BeHg2Zn2Se5 (space group I-4m2) by DFT-PBEsol → directionally averaged hole effective mass (harmonic mean) 0.110 m_e, Voigt–Reuss–Hill shear modulus 23.67 GPa, VRH Young's modulus 62.92 GPa, single-crystal elastic constant C11 96.50 GPa, single-crystal elastic constant C12 32.74 GPa